Calculated properties

amorphous indium gallium oxide with an atomic In:Ga ratio of 2:1, O atom (bonded to 1 In and 3 Ga at 1.87 to 2.44 Å), quenched sample no. 7, free of defects by HSE06 on r2SCAN geometries (remark: such values missed their lab check; a learned potential made the glass) -> quadrupole coupling C_Q of ¹⁷O 2.45 MHz
HCOOH* → HCOO* + H* on Ir(111) precovered with 7.8 CO/nm², cell cross-section 1.03 nm^2 by RPBE//rev-vdW-DF2 (remark: not checked against measurements) -> reaction energy (each species adsorbed separately) -0.30 eV
Si-site vacancy in the interface region of SiO2 on a 4H-SiC(1-100) substrate, 2.1 Å inside the 4H-SiC as measured from interface 2, site with 4 bonds to C by HSE06 (remark: one site in one model; one charge is only metastable; this method missed its lab check) -> vertical level above valence band of 4H-SiC (charge -2 to -3) 3.60 eV, relaxation energy after the vertical transition (charge -2 to -3) 0.43 eV, vertical level above valence band of 4H-SiC (charge -3 to -2) 2.72 eV, relaxation energy after the vertical transition (charge -3 to -2) 0.45 eV, mass-weighted displacement ΔQ between the charge states (-2/-3) 1.0 amu^½ Å
atomic Ca incorporated interstitially in silicon-rich a-SiN:H ([H] = 13 at.%), net charge 0, mean of per-cell minimum-energy sites by r²SCAN (remark: this method missed its lab check; the glass is a bond-switching model) -> distance from Ca to its nearest atom 2.15 Å
quartz (SiO2) (P3221), V_Si–S_O, charge -1, spin 1/2, about C1 symmetry, nucleus: S with 1 O at 1.63 Å and 1 Si at 2.26 Å, part of the defect and with the most spin by r2SCAN on HSE06 geometries (remark: this charge is never the stable one) -> quadrupole coupling eQVzz/h of ³³S -44.1 MHz, net spin on the atom (in its Voronoi cell) 0.557 electrons
gaseous Pd(C11H11N2)(hfac) (C11H11N2 has SMILES Cc1cc(C)c(-c2ccccn2)[n-]1), from the solid, SG P21/c, 4 formula units in the primitive cell, crystallographic disorder modelled as ordered by r2SCAN on an unrelaxed geometry taken from a crystal -> energy of the S = 1 state relative to the S = 0 state 196 kJ/mol
amorphous In-Ga-Zn oxide (In:Ga:Zn = 5:1:6), O atom (bonded to 2 In and 2 Zn; 3.83 Å from the defect) at interstitial H (charge -1; as a hydroxyl; nearest metals Zn at 2.4 Å, Zn at 2.4 Å, In at 2.6 Å, In at 2.7 Å and Ga at 3.1 Å) by LAK on r2SCAN geometries (remark: such values missed their lab check; a learned potential made the glass; it may ionize in a larger cell; metals trap two of the electrons, and in HSE06 such forms are almost never as stable as charge +1) -> quadrupole coupling C_Q of ¹⁷O -1.91 MHz
cubic Rh (Fm-3m), foreign In atom on the (111) crystal face, In adsorbed at a terrace fcc site, one atom every 8.0 Å along the step direction, unreconstructed stepped (332) surface with 12.3 Å wide terraces separated by close-packed, {111}-microfaceted B steps by PBEsol (remark: not checked against measurements; on a coarse k-mesh) -> energy above its best site as an adatom on the terrace 0.02 eV
amorphous In-Ga-Zn oxide (In:Ga:Zn = 2:3:1), O atom (bonded to 3 Ga at 1.85 to 1.95 Å), defect-free, quenched sample 8 by r²SCAN (remark: such values missed their lab check; a learned potential made the glass) -> quadrupole coupling C_Q of ¹⁷O 6.36 MHz, field-gradient asymmetry η 0.27
orthorhombic nickel silicide Ni2Si (Pnma), He bound to the Ni vacancy, symmetry-distinct Ni site of lowest energy, 5 He–Si and 8 He–Ni contacts by RPBE on rescaled r2SCAN geometries (remark: not checked against measurements; includes the vacancy's move to another kind of site) -> binding energy of interstitial He to the vacancy (positive if they attract, without zero-point energy) 2.77 eV, binding energy of interstitial He to the vacancy (positive if they attract, with zero-point energy from r2SCAN) 2.79 eV
c-Si, C_i–Au_Si, most stable configuration of each charge state by r²SCAN (remark: the spin is unsure) -> relaxation volume (charge 0) 6.7 Å³, slope of the formation energy with tensile biaxial strain in the (001) plane (charge 0, minimum over orientations) -132 meV/%, slope of the formation energy with tensile biaxial strain in the (001) plane (charge 0, maximum over orientations) 109 meV/%, slope of the formation energy with tensile strain under uniaxial stress along [110] (charge 0, minimum over orientations) -106 meV/%, slope of the formation energy with tensile strain under uniaxial stress along [110] (charge 0, maximum over orientations) 100 meV/%
the reactant complex of the gas-phase protolysis Ga(CH3)3 + CH3CH(CH3)OH → Ga(CH3CH(CH3)O)(CH3)2 + CH4, singlet by ωB97M-V//ωB97X-D3(BJ) (remark: not checked against measurements) -> enthalpy at 298 K relative to the separated reactants -56.7 kJ/mol
clean Nb(110) surface after uptake of 13.0 S atoms/nm², 0.92 nm^2 surface supercell by r2SCAN+rVV10 (remark: a rebuilt layer, which a real surface needn't reach) -> mean Bader charge (added S bonded to 5 Nb) -1.16 e, mean S-Nb bond length (added S bonded to 5 Nb) 2.597 Å
gaseous TeH(NiPr2), name: (diisopropylamido)hydridotellurium by binary-encounter-Bethe (BEB) theory on Hartree-Fock orbitals with an ωB97M-V threshold (remark: not checked against measurements) -> electron energy at the peak of the ionization cross section 70 eV
C on O's site with added H near the interface of amorphous SiO2 on amorphous InGaZnO4 (model 2), distance from interface 1 into the amorphous InGaZnO4: 3.7 Å by HSE06 (remark: one site in one model) -> net spin moment (charge state +1) 0.00 μB
the second transition state in the aqueous oxidation of the Si-H bond of Si(SiH3)3-H (a cluster model of silicon) by H2O2, 4 further explicit waters, etchant at 1 mol/L, multistep oxidation; at this point: H-O forms, Si-H breaks and O-O breaks by ωB97M-V/SMD//B3LYP-D4 -> Si-H Wiberg bond order (bond to the leaving group) 0.70, intrinsic atomic orbital charge on the central Si 0.32 e, intrinsic atomic orbital charge on the leaving H -0.10 e
(Sb, Li) co-doped rutile TiO2 with 3 Sb and 1 Li on Ti sites in 16 formula units, lowest-energy arrangement identified, zero stress, space group C2, ideal rutile cell setting with a ≤ b by LDA (remark: not checked against measurements; the rutile cell can't hold a distortion that may lower it) -> lattice constant a 4.580 Å, lattice constant b 4.583 Å, lattice constant c 2.960 Å, volume per formula unit 31.06 Å³, largest deviation of a cell angle from 90° 0.4 degrees
interstitial N2 in amorphous Ga-Zn-O (Ga:Zn = 1:5), mean over sites beside voids by DD-PBE0 + transition-state theory with r2SCAN prefactors (remark: a learned potential made the glass; not checked against measurements; a lower hop is often missed; one hop doesn't show how mobile it is) -> log10 of the lowest-barrier hop's rate per second (charge 0, N2 moves to another place, at 100 °C) -7.8, log10 of the lowest-barrier hop's rate per second (charge 0, N2 moves to another place, at 250 °C) -1.9, log10 of the lowest-barrier hop's rate per second (charge 0, N2 moves to another place, at 400 °C) 1.4
breakdown of surface-bound AlH(CH3)2 to adsorbed AlH(CH3) and CH3 fragments on Al-terminated θ-CuAl2(001) precovered with 9.6 × 10¹⁴ Cl atoms/cm², cell cross-section 1.46 nm^2 by RPBE//rev-vdW-DF2 (remark: the layer has a lower arrangement that the search missed; the barrier may be too high, as the path starts above the reactants' lowest state; the surface itself rearranges; the layer rearranges into a higher form than its reference, and a lower one may exist; may include a further rebuilding of the surface; any barrier to entering the layer is left out) -> energy of the transition state relative to the gas-phase reactant 0.99 eV
Pt(111) (clean surface), surface Pt atom (bonded to 9 Pt, and to Cl of the adsorbate; level with the adsorbate-free surface's top heavy atom; one of 3 alike) beside adsorbed atomic Cl, areal coverage of 0.94 per square nanometer by r2SCAN ΔSCF on r2SCAN+rVV10 geometries -> core-level Pt 4f7/2 binding energy (from the Fermi level, calibrated to one measured line) 70.96 eV, core-level Pt 4f7/2 binding-energy shift (relative to the substrate's own line) -0.10 eV, initial-state part of the Pt 4f7/2 shift (relative to the substrate's own line) -0.22 eV, final-state (screening) part of the Pt 4f7/2 shift (relative to the substrate's own line) 0.12 eV
dissociation of adsorbed Al(N(CH3)2)(Cp) into adsorbed Al(N(CH3)2) and adsorbed Cp on the Al/Ru-terminated RuAl(110) surface by rev-vdW-DF2 (remark: this method puts whole depositions too far uphill; an adsorbate's ring lies on the surface, and has nearly left its metal) -> reaction energy (each species adsorbed separately) -0.13 eV
sinoite (Si2N2O), P_Si–Al_Si, charge +1, spin 1/2, about C1 symmetry, nucleus: N with 2 Si at 1.76 to 1.77 Å and 1 Al at 1.92 Å, with the most spin by r2SCAN on HSE06 geometries -> quadrupole coupling eQVzz/h of ¹⁴N 3.53 MHz, net spin on the atom (in its Voronoi cell) 0.644 electrons
gas-phase reaction Ru(dmbd)(CO)2 + Si(CH3)(OSiH3)3 → Ru(Si(OSiH3)3)(dmbd)(CH3)(CO)2, second reactant: a molecular model of a methyl; surface modeled: a low-k organosilicate; dmbd: 2,3-dimethylbutadiene by ωB97X-D3(BJ) -> activation entropy at 298 K and 1 bar (from separated reactants, singlet path) -239.3 J/(mol K), zero-point contribution to the activation enthalpy (from separated reactants, singlet path) 7.9 kJ/mol
reactant complex of the gas-phase ligand exchange Cu(P(CH3)3)(acac) + AlCl3 → Cu(P(CH3)3)Cl + Al(acac)Cl2, singlet; acac: acetylacetonate by ωB97X-D3(BJ) -> Cu-O distance (bond that the reaction breaks) 2.00 Å, Cu-O Mayer bond order (bond that the reaction breaks) 0.53, Al-Cl distance (bond that the reaction breaks) 2.16 Å, Al-Cl Mayer bond order (bond that the reaction breaks) 0.94, Cu-Cl distance (bond that the reaction forms) 2.58 Å, Cu-Cl Mayer bond order (bond that the reaction forms) 0.23
NbSi2 (P6222), Au on Si's site, rich limits set by the pure elements or spontaneous vacancies, ignoring other compounds by optB86b-vdW on r2SCAN geometries (remark: not checked against measurements) -> solution energy (Nb-rich, Au from bulk Au) 0.78 eV, solution energy (Si-rich, Au from bulk Au) 1.58 eV
Ne/1H-MoTe2 (one Ne atom, pristine free-standing monolayer), physically adsorbed by r2SCAN+rVV10 -> distance from the sheet's mid-plane 5.04 Å, Bader charge of Ne -0.01 e, shortest distance from the guest Ne to the sheet's Te 3.78 Å, largest displacement of an atom of the sheet 0.00 Å, net spin moment 0.00 μB
diamond-cubic Ge (Fd-3m), N on Ge's site next to interstitial O, at the measured lattice, charge 0, spin 1/2, about C1 symmetry, nucleus: Ge with 4 Ge at 2.45 Å, 4.03 Å from the atom with the most spin, the higher in isotropic coupling's size of 2 such by HSE06 (remark: the isotropic part lacks core polarization) -> isotropic ⁷³Ge hyperfine coupling a -15.3 MHz, axial ⁷³Ge hyperfine coupling b (A∥ = a + 2b) -1.90 MHz
diamond(100)-(2×1), with one H on each dimer atom, after replacing 7.9 H per nm² by F, removal of one surface atom as CF4(g), 1.01 nm^2 surface supercell by HSE06//r2SCAN+rVV10 (remark: not checked against measurements; an upper bound) -> removal energy (at the easiest site found, with any ligands taken from the surface) 8.26 eV
aqueous cleavage of the Si-Ge bond of Si(OH)-Ge at a corner of a ten-atom cage cut from silicon and capped with H, as on a (111) face, with Si elsewhere (a cluster model of SiGe) by HF, microsolvated by 3 extra waters, 1 mol/L etchant, associative route by r2SCAN-D4/SMD//B3LYP-D4 (remark: this method missed its lab check; in ωB97M-V/SMD it lies below a neighboring minimum, so is no barrier from that side) -> Gibbs energy of the third transition state relative to the separated reactants (H transfer, 25 °C) 47.2 kJ/mol
W (Im-3m), solute Sn on the (110) surface, unreconstructed, with the step along [1-11], on the vicinal (5 4 -1) surface with terraces 11.6 Å wide, one Sn per 8.2 Å of step, with Sn in place of a top-layer W atom in the terrace's middle by PBEsol (remark: converged only to about 0.04 eV) -> change in the work function from the clean surface's -0.08 eV
otherwise clean Si(001)-2×1, reaction SiH2Cl* → SiH2* + Cl* (decomposition of an adsorbed fragment; the group's Cl moves to a surface Si atom that is three or more bonds from its site, and its Si atom bonds to a surface Si atom that is two bonds from its site) at the two atoms of one dimer (Ge-SiH2Cl and Ge-Cl), 2.36 nm² cell by RPBE//r2SCAN+rVV10 (remark: not checked against measurements; a state with two lone dangling bonds may have a lower, spin-polarized form; the reference surface relaxed to a lower form) -> reaction energy -0.28 eV
Sb on a Si site at the Si-terminated NiSi2(111)/O-terminated α-quartz SiO2(0001) coincidence interface, solute on an Si site 0.7 Å from the interface, one per 0.88 nm², 7:4 cell match, 19.1° rotation, SiO2 strain 2.4% and 2.4% by r²SCAN (remark: not checked against measurements; an idealized interface, with no sites tried inside the SiO2; the partner has distorted) -> segregation energy from a substitutional site in bulk NiSi2 (negative if bound) -1.50 eV